Simulation summary

[r2SCAN+SOC] RbMgAsBr3Cl3 [P1, #1]: enthalpy of formation = -1.46 eV per atom
[MS-PBEl] Zr5Cd [P4/mmm, #123]: enthalpy of formation = -0.06 eV per atom
[PBEsol] GaAl2As2Sb [Pm, #6]: enthalpy of formation = -0.29 eV per atom
[PBEsol+D3(BJ)] SnPb3O4 [I4mm, #107] (remark: doubtful: it includes the strain energy of another functional's geometry): enthalpy of formation = -1.18 eV per atom
[LDA] VCo3S4 [P-43m, #215]: enthalpy of formation = -0.71 eV per atom
[PET-OMAD-S (machine-learned potential)] CuSb2 [Pnnm, #58]: enthalpy of formation = 0.06 eV per atom
[PBEsol] Cu2HgGeSSe3 [Cm]: enthalpy of formation = -0.26 eV per atom
[LDA] Si2N2O [Cmc21]: enthalpy of formation = -1.91 eV per atom [measured: formation enthalpy -887.5 kJ/mol (sinoite, 298.15 K)]